First-principles data

Q: What does transition-state theory on HSE06-D3(BJ)//r²SCAN+rVV10 give for the etch step (*O)3Si(OCH3) + HF(g) + H2O(g) → (*O)3SiF + CH3OH(g) + H2O(g) (HF replacing OCH3, with H2O as the proton's relay) on α-cristobalite SiO2(101) with 4.9 OCH3 per nm² (1.63 nm² cell) (remark: r2SCAN+rVV10 missed its lab check on barriers)?
A: The common logarithm of the rate coefficient in s⁻¹ for crossing the barrier from the adsorbed state at 25 °C is -6.0, the common logarithm of the rate coefficient in s⁻¹ for crossing the barrier from the adsorbed state at 250 °C is 1.3 and the common logarithm of the rate coefficient in s⁻¹ for crossing the barrier from the adsorbed state at 600 °C is 5.1.